Within ωB97M-V/C-PCM//B3LYP-D4 with no outer waters and a literature proton hydration energy, the aqueous equilibrium [Ir(H2O)6]³⁺ ⇌ [Ir(OH)(H2O)5]²⁺ + H⁺ (remark: the same calculation in ωB97M-V/SMD missed its lab check) is found to have a pKa at 25 °C of -10.8.

Within r2SCAN meta-GGA, a Zn atom (neighbours O at 1.95, 2.01, 2.05 and 2.26 Å; nearest metal Ga at 2.81 Å; 1.78 Å from the defect) at an O vacancy (charge +1; the missing O was bonded to 2 Ga and 1 Zn; nearest metals Zn at 1.8 Å, Ga at 1.8 Å, Ga at 2.3 Å, Zn at 3.5 Å and In at 3.6 Å) in amorphous In-Ga-Zn oxide (In:Ga:Zn = 1:4:1) (remark: not checked against measurements; a learned potential made the glass; the isotropic part lacks core polarization; this form is never the stable one in HSE06) is found to have an isotropic ⁶⁷Zn hyperfine coupling of 146 MHz, a principal ⁶⁷Zn hyperfine value (smallest in size) of 136 MHz, a principal ⁶⁷Zn hyperfine value (middle in size) of 137 MHz and a principal ⁶⁷Zn hyperfine value (largest in size) of 165 MHz.

Within LDA on r²SCAN+rVV10 geometries, a freestanding HfO2 membrane with (110) faces and 8 cation layers, derived from the monoclinic P21/c polymorph (surface peroxide formed by adding 3 O to each face of the 38 Å² cell) (remark: not checked against measurements) is found to have a surface energy (mean of both faces, relative to the crystal and free O2 at 0 K) of 1.84 J/m², an energy relative to the bulk monoclinic (P21/c) phase and free O2 at 0 K of 545.2 meV per cation, an energy change from the bare film (per O added as a peroxide, taking up O2, negative if favorable) of 0.099 eV and a magnitude of the difference between its faces' vacuum levels of 0.01 eV.

the second transition state in the aqueous cleavage of the Ge-O bond of Ge(OH)2F-OSiH3 (a cluster model of SiGe's oxide) by HF (3 further explicit waters, etchant at 1 mol/L, associative path; at this point: Ge-O forms and H transfer) was studied in B3LYP-D4/C-PCM, where its Ge-O distance (bond to the leaving group) equals 1.780 Å, its magnitude of the imaginary frequency equals 85 cm-1, its Ge-O distance (forming bond) equals 3.001 Å and its angle between the forming bond and the bond to the leaving group equals 176 degrees.

the gas-phase dissociative electron attachment e⁻ + GeMe2 → GeMe⁻ + CH3 was studied in r²SCAN-D4//ωB97X-D3(BJ) (remark: not checked against measurements; a structure keeps a stray imaginary mode), where its thermochemical threshold energy at 0 K equals 1.56 eV.

one H2 molecule on free-standing graphene with a six-atom hole (one ring) whose 6 rim atoms each carry one H (in its physisorption well) was studied in r²SCAN+rVV10, where its distance of its centre of mass from the sheet's mid-plane equals 2.14 Å, its lateral distance of its centre of mass from the defect's centre equals 0.03 Å, its acute angle between the molecule's axis and the sheet's normal equals 87 degrees, its Bader charge of the molecule equals 0.00 e, its shortest distance from the molecule's H to the sheet's H equals 2.59 Å and its H-H bond length in the molecule equals 0.744 Å.

Within rev-vdW-DF2, an adlayer of C6H6 on Mo/Si-terminated tetragonal MoSi2(110) (1.61 nm² cell) (remark: not checked against measurements) is found to have a mean adsorption energy per adsorbate (negative if bound) (0.6 per nm²) of -0.78 eV, a mean adsorption energy per adsorbate (negative if bound) (1.2 per nm²) of -0.77 eV, a mean adsorption energy per adsorbate (negative if bound) (1.9 per nm²) of -0.76 eV, a mean adsorption energy per adsorbate (negative if bound) (2.5 per nm²) of -0.70 eV, a mean adsorption energy per adsorbate (negative if bound) (3.1 per nm²) of -0.67 eV and a mean adsorption energy per adsorbate (negative if bound) (3.7 per nm²) of -0.62 eV.

electron-impact cracking of SiCl2(NH2) gas to SiCl(NH2)⁺ + Cl + 2e⁻ was studied in B2GP-PLYP-D3(BJ)//ωB97X-D3(BJ) (remark: not checked against measurements), where its thermochemical threshold energy at 0 K equals 11.57 eV.

gaseous SiH2(NHtBu) (name: (tert-butylamido)dihydridosilicon) was studied in B2GP-PLYP-D3(BJ)//ωB97X-D3(BJ) (remark: not checked against measurements), where its vertical ionization energy equals 7.01 eV, its adiabatic ionization energy equals 6.12 eV, its vertical electron affinity equals 0.21 eV, its adiabatic electron affinity equals 0.98 eV and its anion vertical detachment energy equals 1.72 eV.

One Ar atom in densified a-SiO2 (lowest-energy site in one cell, centered 2.99 Å from the nearest atom of the pristine glass, shortest contact Ar–O 3.03 Å) was studied in r²SCAN on r²SCAN+rVV10 geometries (remark: not checked against measurements; the glass is a bond-switching model), where its solution energy (from the free gas, negative if bound) equals 0.09 eV.

Within r2SCAN meta-GGA, Sc migration by the vacancy mechanism in α-Al2O3 (R-3c) (path: the lowest for long-range travel, on Al's site, paired with a vacancy of Al, charge -3) (remark: a rival form or path lies close; not checked against measurements) is found to have a migration volume (positive if pressure raises the barrier) of 4.9 Å³, a slope of the migration barrier with tensile biaxial strain in the (001) plane of -93 meV/%, a slope of the migration barrier with tensile strain under uniaxial stress along [100] (minimum over orientations) of -116 meV/% and a slope of the migration barrier with tensile strain under uniaxial stress along [100] (maximum over orientations) of 48 meV/%.

A Zn atom (bonded to 4 O at 1.89 to 2.02 Å) in In-Ga-Zn oxide (amorphous, 1:3:2 metal atomic ratio) (sample 4, generated by quenching, no defect introduced) was studied in HSE06 on r²SCAN geometries (remark: such values missed their lab check; a learned potential made the glass), where its quadrupole coupling C_Q of ⁶⁷Zn equals -24.7 MHz.

Within r²SCAN+rVV10, the etch step CCl4(g) → CCl3 (on 4 Cu) + Cl (on 4 Cu), where the CCl3 is held only through its Cl, with no bond from its C to the surface (CCl4 breaking its C-Cl bond) on bare Cu(100) surface (surface unit cell of 1.01 nm²) (remark: a far lower form of the product probably exists) is found to have a zero-point correction to the reaction energy (from the separated reactants to the product) of -0.08 eV.

the aqueous reaction HF + Sn(OH)3(OGa(OH)2(H2O)) → GaF(OH)2(H2O) + Sn(OH)4 (undissociated molecules at 1 mol/L in pure water, no explicit solvent) was studied in r²SCAN-D4/SMD//B3LYP-D4 (remark: checked against only a few measurements; the continuum hydrates HF too weakly), where its Gibbs energy of reaction at 25 °C equals -41.3 kJ/mol.

An unsupported (111) film with a thickness of 0.74 nm, made of NiAl intermetallic (Pm-3m) (9 atomic layers thick, Al-terminated top and bottom, top side covered with 7.1 ordered N adatoms per nm²) was studied in RPBE on rescaled r²SCAN geometries (remark: not checked against measurements), where its adsorption energy per N atom (against ½ N2, negative if bound, without zero-point energy) equals 0.14 eV.

single Bi atom on freestanding 1H-phase MoSe2 monolayer with two Se vacancies on opposite faces at nearest sites (adsorption configuration, supercell of 79 atoms excluding the adatom) was studied in HSE06+rVV10 on r²SCAN+rVV10 geometries, where its highest filled level relative to the vacuum (on the atom's side) equals -5.51 eV and its lowest empty level relative to the vacuum (on the atom's side) equals -4.83 eV.